{"compound": "Ge2As2Se5", "space_group": "P-3m1, trigonal", "method": "r²SCAN + SOC", "remark": "The undoped crystal's own electrons and holes change the coefficient by 10 μV/K or more up to 10¹⁹ per cm³ at 600 K and up to 10¹⁹ at 900 K, and the second set's often at heavier doping and lower temperature too. Those values hang on the gap, and on giving electrons and holes the same relaxation time. r2SCAN usually makes a gap too narrow. HSE06 gives these bands a gap of 0.70 eV", "σa/τ (undoped, 300 K) [×10¹⁸ per Ω m s]": 0.00038, "σa/τ (undoped, 600 K) [×10¹⁸ per Ω m s]": 0.15, "σa/τ (undoped, 900 K) [×10¹⁸ per Ω m s]": 1.3, "c-axis electrical conductivity per relaxation time σ/τ of the undoped material at 300 K [×10¹⁸ per Ω m s]": 8.9e-05, "c-axis electrical conductivity per relaxation time σ/τ of the undoped material at 600 K [×10¹⁸ per Ω m s]": 0.054, "c-axis electrical conductivity per relaxation time σ/τ of the undoped material at 900 K [×10¹⁸ per Ω m s]": 0.57}
{"compound": "Tb3Au3Sb4", "space_group": "I-43d", "method": "r²SCAN", "static relative permittivity": 30}